We ran HSE06 on r²SCAN geometries on a Ga atom (bonded to 4 O; 3.25 Å from the defect) at an O vacancy (charge 0; the missing O was bonded to 2 Ga and 1 Zn; nearest metals Ga at 1.7 Å, Ga at 1.7 Å, Zn at 2.8 Å, Ga at 3.2 Å and Ga at 3.3 Å) in amorphous phase of In-Ga-Zn-O with 1:3:2 cation stoichiometry (remark: such values missed their lab check; a learned potential made the glass; the sign means little, as η is near 1) and found that its C_Q(⁷¹Ga) is -8.1 MHz.

When a Ga atom (bonded to 4 O; 3.89 Å from the defect) at an O vacancy (charge +2; the missing O was bonded to 2 Ga and 2 Zn; nearest metals Ga at 2.2 Å, Ga at 2.4 Å, Zn at 2.5 Å, Zn at 2.8 Å and Ga at 3.4 Å) in amorphous Ga-Zn-O with Ga:Zn = 5:1 is calculated with DFT (r2SCAN) (remark: such values missed their lab check; a learned potential made the glass), the C_Q(⁷¹Ga) is 23.4 MHz and the EFG asymmetry parameter η is 0.34.

We ran DFT (r2SCAN) on a Ga atom (bonded to 5 O; 3.63 Å from the defect) at an O vacancy (charge +2; the missing O was bonded to 3 Ga; nearest metals Ga at 2.1 Å, Ga at 2.2 Å, Ga at 3.0 Å, Ga at 3.1 Å and Ga at 3.3 Å) in amorphous Ga2O3 (a-Ga2O3) (remark: such values missed their lab check; a learned potential made the glass; the sign means little, as η is near 1) and found that its C_Q(⁷¹Ga) is 17.1 MHz and its EFG asymmetry parameter η is 1.

We ran LAK on r²SCAN geometries on a Ga atom (bonded to 5 O; to 6 O without the defect; 2.30 Å from the defect) at an O vacancy (charge 0; the missing O was bonded to 1 In, 2 Ga and 1 Zn; nearest metals Ga at 1.5 Å, Zn at 1.7 Å, Ga at 2.3 Å, In at 2.3 Å and Ga at 3.5 Å) in amorphous phase of In-Ga-Zn-O with 1:4:1 cation stoichiometry (remark: such values missed their lab check; a learned potential made the glass) and found that its C_Q(⁷¹Ga) is 18.8 MHz.